Crystal & Space group & System & Functional & Remark & Formation energy [eV] \\
\hline
trigonal Mg$_3$ICl$_5$ & #157 & neutral copper interstitial defect, relative to the pure elements, supercell of 27 atoms & r²SCAN+rVV10 & doubtful: it includes the strain energy of another functional's geometry & 3.75 \\
trigonal HgZn$_5$S$_5$Te & #156 & neutral vacant sulfur site (site 1 of 5), relative to the pure elements, supercell of 36 atoms & PBE & - & 3.56 \\
trigonal Sr$_2$H$_3$I & #164 & neutral vacant iodine site, relative to the pure elements, supercell of 24 atoms & r2SCAN & - & 4.00 \\
monoclinic Na$_2$Cu$_4$S$_3$ & #12 & neutral copper-on-sodium antisite defect (13-fold site), relative to the pure elements, supercell of 36 atoms & vdW-DF-cx & doubtful: it includes the strain energy of another functional's geometry & 2.69 \\
rhombohedral Co$_3$PdSi$_4$ & #146 & neutral palladium-on-silicon antisite defect (next to 6 Co, 1 Pd and 6 Si), relative to the pure elements, supercell of 32 atoms & PET-OMat-S (machine-learned potential) & - & 0.57 \\
InGaS2 & - & neutral S vacancy (next to 3 In) in a sheet, 36-atom cell, from the pure elements & r²SCAN+D4 & doubtful: it includes the strain energy of another functional's geometry & 2.20 \\
211 MAX phase Nb$_2$AlC & - & neutral vacant carbon site, relative to the pure elements, supercell of 32 atoms & PBE & - & 2.54 \\
monoclinic ordered Hf$_{0.5}$Zr$_{0.25}$Ti$_{0.25}$O$_2$ & #6 & neutral oxygen self-interstitial, relative to the pure elements, supercell of 24 atoms & PBEsol & - & 1.73 \\